First-principles data

Task: estimate the PBEsol result for cleavage through a sheet of As on Fe sites in the (100) plane of Fe [Im-3m] (3.22 As per nm² or 1 per 4 primitive cells of the plane, neutral cell, cut between atomic planes 1.39 Å apart).
Answer: rigid decohesion energy at an opening of 2.2 Å 4.693 J/m² and unrelaxed W_sep at large separation 5.332 J/m²

Task: estimate the r2SCAN result for (111) cleavage with W replacing Ir atoms at the fracture plane in iridium [Fm3̄m, no. 225] (3.91 W per nm² or 1 per 4 primitive cells of the plane, neutral cell, cut between atomic planes 2.22 Å apart).
Answer: rigid decohesion energy at an opening of 0.25 Å 0.584 J/m², rigid decohesion energy at an opening of 0.45 Å 1.438 J/m², rigid decohesion energy at an opening of 0.65 Å 2.307 J/m², rigid decohesion energy at an opening of 0.9 Å 3.237 J/m², rigid decohesion energy at an opening of 1.4 Å 4.448 J/m² and rigid decohesion energy at an opening of 2.2 Å 5.201 J/m²

Task: estimate the r2SCAN result for cleavage on the (01-12) plane of LiTaO3 [R3c] (LiNbO3-type structure, cut between atomic planes 1.03 Å apart, with Li outermost on one side and O on the other) (remark: may depend on the slab's thickness).
Answer: unrelaxed W_sep at large separation 3.656 J/m²